Compound & Symmetry & experiment & Theory & Result \\
\hline
Mn₃ScSi & P4/nmm & - & r2SCAN & density 5.03 g/cm³; energy above competing phases 44 meV/atom; cohesive energy 4.04 eV/atom; states at Fermi level 0.60 per eV per atom \\
La₃Ru₇ & P2₁/m & - & r2SCAN & density 8.92 g/cm³; energy above competing phases 86 meV/atom; cohesive energy 5.65 eV/atom; states at Fermi level 0.69 per eV per atom \\
CoS₆Ta₂ & P1̄ & - & r²SCAN+rVV10 & density 5.77 g/cm³; energy above competing phases 36 meV/atom; cohesive energy 5.40 eV/atom \\
Al₂Ge₂Mn & P3̄m1 & - & r2SCAN & density 4.50 g/cm³; energy above competing phases 164 meV/atom; cohesive energy 3.63 eV/atom; states at Fermi level 0.14 per eV per atom \\
BiRu2O6 & P-31m & - & r2SCAN & density 7.31 g/cm³; energy above competing phases 28 meV/atom; cohesive energy 4.71 eV/atom \\
Sb₄Sr₅V & R3 & - & r2SCAN & density 4.81 g/cm³; energy above competing phases 52 meV/atom; cohesive energy 3.46 eV/atom \\
AgO₅RuTa & Pca2₁ & - & r2SCAN & density 8.01 g/cm³; energy above competing phases 85 meV/atom; cohesive energy 5.67 eV/atom \\
Al₂Ga₄S₃Te₃ & Cm & - & r²SCAN+rVV10 & density 4.34 g/cm³; energy above competing phases 133 meV/atom; cohesive energy 3.62 eV/atom \\
CoGaTaS5 & P1 & - & r²SCAN+rVV10 & density 4.96 g/cm³; energy above competing phases 93 meV/atom; cohesive energy 4.76 eV/atom \\
O₄PtSi & P2₁/c & - & r2SCAN & density 8.60 g/cm³; energy above competing phases 102 meV/atom; cohesive energy 5.34 eV/atom \\
strontium dihydride (SrH₂) & P4/nmm & SrH2 (Pnma): cohesive energy = 2.69 eV per atom; SrH2 (orthorhombic, Pnma): density = 3.26 g/cm³ & r2SCAN & density 3.27 g/cm³; cohesive energy 2.79 eV/atom \\
Au₂F₆O₂ & P2₁ & - & r²SCAN+rVV10 & density 5.96 g/cm³; energy above competing phases 18 meV/atom; cohesive energy 2.78 eV/atom \\
CrF₇Mo & C2/c & - & r²SCAN+U+rVV10 & density 3.62 g/cm³; energy above competing phases 53 meV/atom \\
Fe₁₄O₂₁·3H₂O & C2 & - & r²SCAN+U+rVV10 & density 4.74 g/cm³ \\
silver aluminum disulfide (AgAlS₂) & P3m1 & AgAlS2 (chalcopyrite, I-42d): density = 3.94 g/cm³ & r2SCAN & density 4.51 g/cm³; energy above competing phases 75 meV/atom; cohesive energy 3.93 eV/atom \\
Bi3GaSe6 & Pnma & - & r2SCAN & density 6.67 g/cm³; energy above competing phases 10 meV/atom; cohesive energy 2.97 eV/atom \\
CuO₇P₂Pd & Cc & - & r²SCAN+rVV10 & density 4.39 g/cm³; cohesive energy 4.96 eV/atom \\
CO2 & Pa-3 & density = 1560 kg/m³ (dry ice) & r2SCAN & density 1.68 g/cm³; energy above competing phases -208 meV/atom; cohesive energy 5.80 eV/atom \\
NTa₄ & I4₁md & - & r2SCAN & density 15.70 g/cm³; energy above competing phases 20 meV/atom; cohesive energy 7.93 eV/atom; states at Fermi level 0.36 per eV per atom \\
CrNiSi2 & P21 & - & r2SCAN & density 6.05 g/cm³; states at Fermi level 0.30 per eV per atom \\
Pd₅V & Cmmm & - & PBEsol & density 11.35 g/cm³; energy above competing phases 4 meV/atom; states at Fermi level 1.05 per eV per atom \\
Au₅S₄Sb & P1̄ & - & r²SCAN+rVV10 & density 8.78 g/cm³; cohesive energy 3.48 eV/atom \\
La₂MoO₅ & Pnma & - & r2SCAN & density 5.87 g/cm³; cohesive energy 6.54 eV/atom \\
CoK₂N & I4/mcm & - & r2SCAN & density 2.29 g/cm³; energy above competing phases 54 meV/atom; cohesive energy 2.83 eV/atom \\